Calculated properties

Formula & Space group & Functional & Result \\
\hline
covellite CuS & - & DFT-r2SCAN & mean Bader basin volume V_Bader of Cu 13.2 Å3; mean Bader basin volume V_Bader of S 20.3 Å3 \\
NdCo2Si2 & I4/mmm & DFT-r2SCAN & mean Bader basin volume V_Bader of Nd 17.9 Å3; mean Bader basin volume V_Bader of Co 13.8 Å3; mean Bader basin volume V_Bader of Si 15.5 Å3 \\
La2O(CN2)2 & C2/c & DFT-r2SCAN & mean Bader basin volume V_Bader of La 18.6 Å3; mean Bader basin volume V_Bader of C 5.9 Å3; mean Bader basin volume V_Bader of O 13.2 Å3; mean Bader basin volume V_Bader of N 15.8 Å3 \\
Ba2AgGa7 & P-4m2 & DFT-r2SCAN & mean Bader basin volume V_Bader of Ba 26.2 Å3; mean Bader basin volume V_Bader of Ag 23.2 Å3; mean Bader basin volume V_Bader of Ga 21.5 Å3 \\
ScFe5Ga7 & Imm2 & DFT-r2SCAN & mean Bader basin volume V_Bader of Sc 11.5 Å3; mean Bader basin volume V_Bader of Fe 12.8 Å3; mean Bader basin volume V_Bader of Ga 15.6 Å3 \\
K3NaTl2I6 & C2/m & r2SCAN+rVV10 & mean Bader basin volume V_Bader of K 22.8 Å3; mean Bader basin volume V_Bader of Na 11.0 Å3; mean Bader basin volume V_Bader of Tl 33.6 Å3; mean Bader basin volume V_Bader of I 57.8 Å3 \\
Hf2PdGa & P4/mmm & DFT-r2SCAN & mean Bader basin volume V_Bader of Hf 15.4 Å3; mean Bader basin volume V_Bader of Pd 20.6 Å3; mean Bader basin volume V_Bader of Ga 20.0 Å3 \\
TiTaCuAu & P4mm & DFT-r2SCAN & mean Bader basin volume V_Bader of Ti 10.3 Å3; mean Bader basin volume V_Bader of Ta 18.5 Å3; mean Bader basin volume V_Bader of Cu 13.3 Å3; mean Bader basin volume V_Bader of Au 20.9 Å3 \\
LaCuW2O8 & P-1 & DFT-r2SCAN & mean Bader basin volume V_Bader of La 19.1 Å3; mean Bader basin volume V_Bader of Cu 15.4 Å3; mean Bader basin volume V_Bader of W 9.2 Å3; mean Bader basin volume V_Bader of O 14.3 Å3 \\
C7H10S2 & Fdd2 & r2SCAN+rVV10 & mean Bader basin volume V_Bader of C 9.0 Å3; mean Bader basin volume V_Bader of H 6.2 Å3; mean Bader basin volume V_Bader of S 26.5 Å3 \\
K3InF6 & Pn-3 & DFT-r2SCAN & mean Bader basin volume V_Bader of K 20.5 Å3; mean Bader basin volume V_Bader of In 11.1 Å3; mean Bader basin volume V_Bader of F 17.9 Å3 \\
SrPdIn5 & P4/mmm & DFT-r2SCAN & mean Bader basin volume V_Bader of Sr 18.6 Å3; mean Bader basin volume V_Bader of Pd 22.4 Å3; mean Bader basin volume V_Bader of In 26.8 Å3 \\
LiIrSn4 & I4/mcm & DFT-r2SCAN & mean Bader basin volume V_Bader of Li 3.5 Å3; mean Bader basin volume V_Bader of Ir 24.2 Å3; mean Bader basin volume V_Bader of Sn 24.3 Å3 \\
NaY(NH2)4 & Cc & DFT-r2SCAN & mean Bader basin volume V_Bader of Na 9.1 Å3; mean Bader basin volume V_Bader of Y 13.3 Å3; mean Bader basin volume V_Bader of N 18.9 Å3; mean Bader basin volume V_Bader of H 4.5 Å3 \\
MgNi2O4 & Cm & r2SCAN+U & mean Bader basin volume V_Bader of Mg 4.9 Å3; mean Bader basin volume V_Bader of Ni 7.9 Å3; mean Bader basin volume V_Bader of O 12.1 Å3 \\
Ba2AuZn6Ga & C2/m & DFT-r2SCAN & mean Bader basin volume V_Bader of Ba 29.3 Å3; mean Bader basin volume V_Bader of Au 28.0 Å3; mean Bader basin volume V_Bader of Zn 19.5 Å3; mean Bader basin volume V_Bader of Ga 24.3 Å3 \\
La5NS4 & R-3m & DFT-r2SCAN & mean Bader basin volume V_Bader of La 22.2 Å3; mean Bader basin volume V_Bader of N 18.6 Å3; mean Bader basin volume V_Bader of S 27.6 Å3 \\
Rb2MnSeS2 & C2/m & r2SCAN+rVV10 & mean Bader basin volume V_Bader of Rb 28.4 Å3; mean Bader basin volume V_Bader of Mn 11.6 Å3; mean Bader basin volume V_Bader of Se 40.9 Å3; mean Bader basin volume V_Bader of S 34.8 Å3 \\
Li2Pd(OH)6·2H2O & P21/c & r2SCAN+rVV10 & mean Bader basin volume V_Bader of Li 3.0 Å3; mean Bader basin volume V_Bader of Pd 10.8 Å3; mean Bader basin volume V_Bader of O 15.3 Å3; mean Bader basin volume V_Bader of H 1.7 Å3 \\
Y2Rh2CuSi3 & Amm2 & DFT-r2SCAN & mean Bader basin volume V_Bader of Y 15.1 Å3; mean Bader basin volume V_Bader of Rh 18.9 Å3; mean Bader basin volume V_Bader of Cu 18.6 Å3; mean Bader basin volume V_Bader of Si 16.8 Å3 \\
BaSr6Ca5 & Immm & DFT-r2SCAN & mean Bader basin volume V_Bader of Ba 48.6 Å3; mean Bader basin volume V_Bader of Sr 38.8 Å3; mean Bader basin volume V_Bader of Ca 67.6 Å3 \\
BaNi2Al5 & Immm & DFT-r2SCAN & mean Bader basin volume V_Bader of Ba 25.4 Å3; mean Bader basin volume V_Bader of Ni 29.2 Å3; mean Bader basin volume V_Bader of Al 12.5 Å3 \\
BaLaRuIn2 & P4/mmm & DFT-r2SCAN & mean Bader basin volume V_Bader of Ba 32.0 Å3; mean Bader basin volume V_Bader of La 26.1 Å3; mean Bader basin volume V_Bader of Ru 23.9 Å3; mean Bader basin volume V_Bader of In 34.6 Å3 \\
Nb2FeSi2 & C2/m & DFT-r2SCAN & mean Bader basin volume V_Bader of Nb 14.5 Å3; mean Bader basin volume V_Bader of Fe 12.4 Å3; mean Bader basin volume V_Bader of Si 15.0 Å3 \\
BiInO4 & Cmmm & DFT-r2SCAN & mean Bader basin volume V_Bader of Bi 12.9 Å3; mean Bader basin volume V_Bader of In 11.6 Å3; mean Bader basin volume V_Bader of O 13.9 Å3 \\
BiTiS2 & R-3m & DFT-r2SCAN & mean Bader basin volume V_Bader of Bi 30.5 Å3; mean Bader basin volume V_Bader of Ti 9.1 Å3; mean Bader basin volume V_Bader of S 24.1 Å3 \\
Li2MnHf2Se6 & C2/m & DFT-r2SCAN & mean Bader basin volume V_Bader of Li 3.9 Å3; mean Bader basin volume V_Bader of Mn 12.4 Å3; mean Bader basin volume V_Bader of Hf 13.1 Å3; mean Bader basin volume V_Bader of Se 33.0 Å3 \\
V2FePt & P4/mmm & DFT-r2SCAN & mean Bader basin volume V_Bader of V 10.0 Å3; mean Bader basin volume V_Bader of Fe 13.5 Å3; mean Bader basin volume V_Bader of Pt 18.6 Å3 \\
Mg2Zn7 & R-3m & DFT-r2SCAN & mean Bader basin volume V_Bader of Mg 7.0 Å3; mean Bader basin volume V_Bader of Zn 18.5 Å3 \\
Y2TaPt9 & P4/mmm & DFT-r2SCAN & mean Bader basin volume V_Bader of Y 12.2 Å3; mean Bader basin volume V_Bader of Ta 11.7 Å3; mean Bader basin volume V_Bader of Pt 18.2 Å3 \\
C11H19N3O6 & P-1 & r2SCAN+rVV10 & mean Bader basin volume V_Bader of C 8.5 Å3; mean Bader basin volume V_Bader of H 4.4 Å3; mean Bader basin volume V_Bader of O 17.8 Å3; mean Bader basin volume V_Bader of N 12.1 Å3 \\
Sr2Rh4PtB4 & Fmmm & DFT-r2SCAN & mean Bader basin volume V_Bader of Sr 16.6 Å3; mean Bader basin volume V_Bader of Rh 16.9 Å3; mean Bader basin volume V_Bader of Pt 21.4 Å3; mean Bader basin volume V_Bader of B 9.0 Å3 \\